Computed values

[r²SCAN] anatase (TiO₂): frequency of the highest polar LO mode = 860 1/cm
[r²SCAN] ScInO₃ (space group P6₃/mmc, No. 194): frequency of the highest polar LO mode = 734 1/cm
[r²SCAN] calcite-type ZnCO₃: frequency of the highest polar LO mode = 1576 1/cm
[r2SCAN and HSE06] BaAgF₄ (space group I4/mcm, No. 140): frequency of the highest polar LO mode = 483 1/cm
[r²SCAN] DyAgSe₂ (space group P2₁2₁2₁, No. 19): frequency of the highest polar LO mode = 208 1/cm
[r2SCAN and r2SCAN+rVV10] Cs₃Er₂Br₉ (space group R3̄c, No. 167): frequency of the highest polar LO mode = 210 1/cm
[r²SCAN] ScGaAl₂O₆ (space group C2/c, No. 15): frequency of the highest polar LO mode = 901 1/cm
[r²SCAN] Ca₂AsPO₇ (space group Cm, No. 8): frequency of the highest polar LO mode = 1139 1/cm
[r2SCAN and r2SCAN+rVV10] CsYCdSe₃ (space group Cmcm, No. 63): frequency of the highest polar LO mode = 226 1/cm
[r2SCAN+rVV10 and HSE06] AuTa2F12 (space group P-1): frequency of the highest polar LO mode = 740 1/cm
[r2SCAN and r2SCAN+rVV10] Ba₃Bi₂Te₂S₄ (space group R3̄m, No. 166): frequency of the highest polar LO mode = 266 1/cm
[r2SCAN+U and HSE06] KAg₂FeV₂O₈ (space group P3̄, No. 147): frequency of the highest polar LO mode = 982 1/cm
[r2SCAN+U and HSE06] spinel CdFe₂O₄ (space group Fd3̄m, No. 227): frequency of the highest polar LO mode = 620 1/cm
[r2SCAN and r2SCAN+rVV10] SiS2-type BeI₂: frequency of the highest polar LO mode = 480 1/cm
[r²SCAN] Hg5O4Br2 (space group Ibam): frequency of the highest polar LO mode = 607 1/cm
[r2SCAN and HSE06] GdMoO₄Br (space group P1̄, No. 2): frequency of the highest polar LO mode = 980 1/cm
[r2SCAN and r2SCAN+rVV10] Sn₂O(C₄O₄)·H₂O (space group C2/m, No. 12): frequency of the highest polar LO mode = 3188 1/cm
[r2SCAN+U and HSE06] CaNiP2O7 (space group P-1): frequency of the highest polar LO mode = 1253 1/cm
[r²SCAN] chalcopyrite CuBSe₂ (space group I4̄2d, No. 122): frequency of the highest polar LO mode = 595 1/cm
[r²SCAN] GaOF (space group P41212): frequency of the highest polar LO mode = 818 1/cm
[r2SCAN and r2SCAN+rVV10] SrAs (space group P6̄m2, No. 187): frequency of the highest polar LO mode = 209 1/cm
[r2SCAN and HSE06] MnC₄N₆ (space group Pnnm, No. 58): frequency of the highest polar LO mode = 2343 1/cm
[r2SCAN+U and HSE06] CaSc₂MoO₆ (space group P1, No. 1): frequency of the highest polar LO mode = 736 1/cm
[r2SCAN and r2SCAN+rVV10] rock-salt RbH: frequency of the highest polar LO mode = 766 1/cm
[r²SCAN] Pr₂Zr₂O₇ pyrochlore: frequency of the highest polar LO mode = 662 1/cm
[r2SCAN and HSE06] La₂Fe₂O₃S₂ (space group I4/mmm, No. 139): frequency of the highest polar LO mode = 561 1/cm
[r²SCAN] HgCrO4 (space group Cmcm): frequency of the highest polar LO mode = 994 1/cm
[r2SCAN and HSE06] Bi₂MgRuO₆ (space group P2₁/c, No. 14): frequency of the highest polar LO mode = 652 1/cm
[r²SCAN] Ba₃WO₆ (space group P1̄, No. 2): frequency of the highest polar LO mode = 797 1/cm
[r²SCAN] imiterite (Ag₂HgS₂) (space group P2₁/c, No. 14): frequency of the highest polar LO mode = 344 1/cm
[r2SCAN+rVV10 and HSE06] NaGdCl₄ (space group P1̄, No. 2): frequency of the highest polar LO mode = 305 1/cm
[r2SCAN and r2SCAN+rVV10] Cd5TeSe4 (space group P3m1): frequency of the highest polar LO mode = 202 1/cm